Computed values

hydroxylated (0001) surface of α-Al2O3, carrying 15.3 bridging OH per nm², with 0.7 HCl per nm² adsorbed, surface unit cell of 1.37 nm² | rev-vdW-DF2//r²SCAN+rVV10 | vacuum level shift relative to the unmodified surface, referenced to the electrostatic potential deep in the slab: 1.05 eV
Si0.5Ge0.5(100)-(2×1), with one H on each dimer atom, after replacing 4.9 H per nm² by I, 1.23 nm² cell | HSE06//r²SCAN+rVV10 (remark: one random arrangement of the alloy; r2SCAN+rVV10 missed its lab check on level shifts) | vacuum level shift relative to the unmodified surface, referenced to the electrostatic potential deep in the slab: 0.79 eV
MgO(100) from a bare start, with 2.8 O per nm² substituted, each by 2 Cl, surface unit cell of 1.41 nm² | HSE06//r²SCAN+rVV10 (remark: a rebuilt layer, which a real surface needn't reach) | vacuum level shift relative to the unmodified surface, referenced to the electrostatic potential deep in the slab: 2.44 eV
Cl-exchanged OH,H-co-terminated Si(100)-(2×1) (one OH and one H per dimer, every OH on the same side of the row) with 3.4 OH per nm² converted to Cl, surface unit cell of 1.18 nm² | rev-vdW-DF2//r²SCAN+rVV10 (remark: r2SCAN+rVV10 missed its lab check on level shifts) | vacuum level shift relative to the unmodified surface, referenced to the electrostatic potential deep in the slab: 0.93 eV